At the HSEsol level, Be4OsGe (F-43m) shows a calculated energy gap of 0.00 eV.
According to LDA, ZrCo5 intermetallic (F-43m) has a polycrystalline longitudinal elastic wave velocity vl of 6.125 km s⁻¹, a polycrystalline shear wave velocity of 3.090 km s⁻¹ and a Debye temperature from elastic constants of 454.4 K.
According to HSE06, SrRuFeO6 (P-31c) (remark: doubtful: it includes the strain energy of another functional's geometry) has a heat of formation of -1.45 eV/atom.
At the r2SCAN+D3(BJ) level, AsITe (P2_1/m) (-1.2% (100) biaxial strain) shows an orientationally averaged effective hole mass (harmonic average) of 0.621 mₑ, a ΔE vs. the undeformed cell of 1.682 meV/atom and an average in-plane normal stress (+ tensile, − compressive) of -0.679 GPa.